Simulation summary

r2SCAN predicts that the (100) surface of Mn$_2$Fe (C2/m) (17.3 Å film) has a work function Φ of 4.48 eV. r2SCAN+D3(BJ)-ATM gives a 2D form of TaTi$_2$Sn$_2$Se$_{10}$ (C2/m) (1 layer) a work function Φ of 5.52 eV. PBEsol gives the (100) surface of Ti$_2$NbZn (I4/mmm) (7.9 Å film) a work function Φ of 4.18 eV. HISS+SOC gives the (010) surface of W2Ga2Al7 (C2/m) (8.1 Å film) a work function Φ of 4.07 eV. r2SCAN gives the (100) surface of AuAg$_2$ (Immm) (7.1 Å film) a work function Φ of 4.41 eV. HSEsol predicts that the (11$\bar{2}$0) surface of Mg$_4$Ag$_3$Sn (R$\bar{3}$m) (11.8 Å film) has a work function Φ of 4.01 eV. AM05 gives the (10$\bar{1}$0) surface of ZrNi$_3$Zn$_2$ (P$\bar{3}$m1) (7.2 Å film) a work function Φ of 2.90 eV. r2SCAN gives the (10$\bar{1}$0) surface of La$_6$ZnBi$_2$ (P$\bar{6}$2m) (22.4 Å film) a work function Φ of 2.79 eV. r2SCAN+D3(BJ) predicts that the (110) surface of Hf2Pt2AlSb (I-42d) (8.8 Å film) has a work function Φ of 4.11 eV. HSE06 gives the (110) surface of PdNi$_2$Sn$_4$ (C2/m) (7.8 Å film) a work function Φ of 4.63 eV. HISS gives the (110) surface of Ra2YMoO6 (Fm-3m) (6.0 Å film) a work function Φ of 3.17 eV. HSE06 predicts that a thin film exposing the (001) face of Ni$_2$AuCu$_8$ (about 11 Å thick (on the ordered crystal's own axes), with Li for the outermost Cu) has a work function Φ of 3.14 eV. PBEsol predicts that the (001) surface of Ti$_5$VGa$_6$ (Immm) (11.7 Å film) has a work function Φ of 4.08 eV. r2SCAN gives the (10$\bar{1}$0) surface of MgScGa (P$\bar{6}$2m) (6.0 Å film) a work function Φ of 3.13 eV. LDA gives the (0001) surface of Ca$_3$WN$_3$ (P6$_3$/m) (10.0 Å film) a work function Φ of 2.21 eV. HSE12 predicts that the (110) surface of HfPt$_2$Au (P4/mmm) (12.2 Å film) has a work function Φ of 4.85 eV.